DFT results

Within r²SCAN+rVV10, Ta(NtBu)(NEt2)3 adsorbed on fluorinated monoclinic HfO2(-111), with 18.3 F per nm² (adsorbed without dissociation, 0.57/nm²) (remark: the surface is metastable, as it has a lower form; a bond of the surface opens) is found to have a q$_{ads}$ (Bader, net) of 0.41 e and a vacuum level shift upon adsorption of -1.77 eV.

B on Si's site next to interstitial Ni in diamond cubic Si (space group Fd-3m) (charge -1, C3v symmetry, atom: the defect's B, with 1 Ni and 4 Si as neighbours) was studied in r2SCAN meta-GGA (remark: further local modes may be missing), where its maximum eigenvalue of the atom's 3×3 on-site Hessian block (all other atoms frozen) equals 20.8 eV/Å², its intermediate principal value of the onsite force-constant tensor Φ$_{ii}$ (all other atoms clamped) equals 7.88 eV/Å² and its on-site force constant along the softest direction (all other atoms fixed) equals 7.87 eV/Å².

Within PW6B95-D3(BJ)//ωB97X-D3(BJ), the gas-phase reaction MoOF4 + cyclo[NHSiH2NHSiH2] → Mo(cyclo[NSiH2NHSiH2])(OH)F4 (second reactant: a molecular model of a silazane ring of two Si; surface modeled: silicon nitride) (remark: not checked against measurements; a structure keeps a stray imaginary mode) is found to have a Δ‡H at 298 K (singlet PES, referenced to separated reactants) of 132.2 kJ mol⁻¹.

The reaction Hf(NMe2)4 → C8H23HfN4* + H* (by C-H scission; Hf(NMe2)4 = tetrakis(dimethylamido)hafnium) at a full inhibitor layer of 3-hexyne (bound by hexyne → C6H9* + ½ H2; 3.3 per nm²), less one molecule per cell, on clean molybdenum (110) surface (1.54 nm² supercell) was studied in r²SCAN+rVV10, where its net Bader charge of the reacting Mo atom at the TS equals 0.20 e, its net Bader charge of the reacting C atom at the TS equals 0.30 e and its net Bader charge of the reacting H atom at the TS equals -0.20 e.

Within ωB97M-V//PBE0-D3(BJ), the gas-phase reaction BMe2(OEt) → BHMe2 + MeCHO (remark: not checked against measurements) is found to have a ΔrH(298 K) of 207.4 kJ mol⁻¹, a Δ$_{r}$G (298 K, 1 bar) of 155 kJ mol⁻¹, a Δ$_{r}$G (500 K, 1 bar) of 118 kJ mol⁻¹ and a Δ$_{r}$G (700 K, 1 bar) of 81 kJ mol⁻¹.

An O atom (neighbours Zn at 2.12 Å (which has 4 O), In at 2.13 Å (5 O), In at 2.16 Å (5 O), Zn at 2.17 Å (5 O); 2.27 Å from the defect) at an O vacancy (charge +2; the missing O was bonded to 1 In and 3 Zn; nearest metals Zn at 2.0 Å, In at 2.3 Å, Zn at 2.4 Å, Zn at 2.5 Å and In at 3.6 Å) in amorphous In-Ga-Zn oxide (In:Ga:Zn = 5:1:6) (1 eV broadening, energy scale calibrated to ZnO's measured peak) was studied in r²SCAN with a full core hole (remark: not checked against measurements; a learned potential made the glass), where its absolute height of the 1st of 5 peaks in the oxygen K-edge absorption spectrum equals 0.89 Mb, its oxygen K-edge photoabsorption cross section at peak 2 of 5 equals 0.79 Mb, its O K-edge XAS peak height (absolute cross section, 3rd of 5 peaks) equals 0.62 Mb, its O K-edge XAS intensity at the top of peak 4 of 5 (as a cross section) equals 0.40 Mb and its O K-edge XAS intensity at the top of peak 5 of 5 (as a cross section) equals 0.38 Mb.

the gas-phase silylation reaction Ti(CH$_{3}$)Cl$_{3}$ + SiH$_{4}$ → Ti(SiH$_{3}$)(CH$_{3}$)Cl$_{2}$ + HCl was studied in PBE0-D3(BJ)//ωB97X-D3(BJ) (remark: not checked against measurements), where its reaction enthalpy ΔH$_{r}$ (298 K) equals 177.1 kJ mol⁻¹.

an isolated slab with 6 metal-atom layers built from bulk ferroelectric Pca21 ZrO$_{2}$ in the (001) orientation (polar axis c, 1×2 cell, with 2 × (OH⁻ added on the positive face and H⁺ added on the negative face), doped with 1 Al for Zr and 1 interstitial H per 53 Å² cell, dopants in the outermost cation layer at the polarization's positive face) was studied in r²SCAN+rVV10 (remark: not checked against measurements), where its average effective coordination number of Al equals 4.9, its mean Al–ligand bond length equals 1.866 angstrom, its average Bader charge of Al equals 2.50 e, its shortest aluminum–hydrogen distance equals 2.24 angstrom and its mean change in the vectors of bonds distant from the dopant sites equals 0.01 angstrom.

Within r²SCAN+rVV10, ZrCp(NMe2)3 adsorbed on Ir(111), with a quarter layer of O in fcc hollows (2×2) (adsorbed without dissociation, 0.98/nm²) is found to have a q$_{ads}$ (Bader, net) of 0.78 e and a work function change upon adsorption of -1.70 eV.

A Cl atom (bonded to Si, and to Ti of the surface; Cl-Si 2.47 Å, Cl-surface Ti 2.43 Å; one of 3 alike) of intact adsorbed Si2Cl6 on clean TiN(100) surface (0.86 nm⁻² coverage) was studied in r²SCAN ΔSCF on r²SCAN+rVV10 geometries (remark: its lab check passed, but had no case like this; partly dissociated, with a bond stretched by over 18%), where its Cl 2p3/2 core-level binding energy relative to E$_{F}$ (calibrated against one experimental peak) equals 198.48 eV.

AlB2-type vanadium diboride (space group P6/mmm, no. 191) was studied in GGA-PBEsol (remark: not checked against measurements), where its squared Drude plasma frequency (ħω_p)² along a equals 34.8 eV² and its c-axis Drude plasma energy squared equals 45.1 eV².

Within r²SCAN+rVV10, a regular Zn-O bond near the interface of amorphous HfO2 on amorphous InGaZn4O7 (1.9 Å into the amorphous InGaZn4O7 from interface 2, total charge 0, reaction: among the atoms of Zn-O + HF, a step that breaks Zn-O, Zn-F, O-Hf, Hf-O and O-H and forms Zn-F, O-Hf, O-H and Hf-O) (remark: one path at one site in one model; a more direct path may be much lower; may include a change elsewhere in the stack; an end point may not be fully relaxed; not checked against measurements) is found to have a saddle-point energy relative to the neutral site and HF at infinite separation of -0.20 eV.